When Fe2O3 (Pmma) (couplings: orders-hse06, transition: Néel, kelvin: 300) is calculated with UppASD on a fit to orders in HSE06, the frequency at the top of the magnon spectrum at 300 K is 36.2 THz, the magnon linewidth at the top of the spin-wave spectrum (300 K) is 2.0 THz and the Néel point adopted for the spin-dynamics calculation is 1118 K.

When Fe₁₁O₁₆ (Imma) (couplings: orders-hse06, transition: Néel, kelvin: 300) is calculated with UppASD on a fit to orders in HSE06, the frequency at the top of the magnon spectrum at 300 K is 35.9 THz, the magnon linewidth at the top of the spin-wave spectrum (300 K) is 2.0 THz and the Néel point adopted for the spin-dynamics calculation is 1025 K.